DFT results

At the r2SCAN meta-GGA level, tetragonal SmFe4Al8 (#139) shows a shear modulus G of 86.5 GPa, an E of 207 GPa, a Poisson's ratio of 0.20, a crystallographic density D$_x$ of 5.09 g/cc, a bulk modulus of elasticity of 114 GPa and a Ranganathan–Ostoja-Starzewski anisotropy index of 0.27.

At the r2SCAN meta-GGA level, VMnP (P$\bar{6}$2m, #189) shows a shear modulus G of 113 GPa, an E of 276 GPa, a Poisson's ratio of 0.22, a crystallographic density D$_x$ of 6.29 g/cc, a bulk modulus of elasticity of 162 GPa and a Ranganathan–Ostoja-Starzewski anisotropy index of 0.13.